Simulation summary

According to DFT-r2SCAN, the (111) surface of Nb2B (I4/mcm) has a workfunction of 3.72 eV.
At the r2SCAN+rVV10 level, the (0 0 1) face of tetragonal Ba₂NiO₃SbSc (P4/nmm) (no spin) shows a workfunction of 1.83 eV.
According to DFT-r2SCAN, the (1 1 2) face of tetragonal Ru₄Si₃Zn (P4/mmm) has a workfunction of 4.81 eV.
According to DFT-r2SCAN, the (01-13) surface of SrZr2CN2 (P-3m1) has a workfunction of 2.23 eV.
At the DFT-r2SCAN level, the (1 0 1) face of tetragonal BCr₂ (I4/mcm) (no spin) shows a workfunction of 4.25 eV. In the lab, BCr2 (phase not stated) shows a work function of 2.58 eV (298 K).
According to DFT-r2SCAN, the (1 1 4) face of orthorhombic Ac₃Cu₄Ge₄ (Immm) has a workfunction of 3.38 eV.
According to r2SCAN+rVV10, the (210) surface of Ti2VW (Fm-3m) has a workfunction of 3.89 eV.
At the DFT-r2SCAN level, the (110) surface of Hf8C2O (C2/m) shows a workfunction of 3.45 eV.